Pt5AuZn4 (space group P4/mmm, #123) / r2SCAN / permittivity at 633 nm (ε1): -6.9 / permittivity at 633 nm (ε2): 16